DFT results

MACE-MPA-0 (machine-learned potential) predicts that LuYO3 (lutetium yttrium oxide) in P3m1, trigonal has an elastic modulus C44 of 83.48 GPa, a Poisson's ratio (Voigt–Reuss–Hill average) of 0.357, a longitudinal wave speed cL in a polycrystal of 5.315 km/s, a transverse sound velocity vt of the polycrystalline aggregate of 2.505 km/s and an elastic Debye temperature θD of 354.6 K.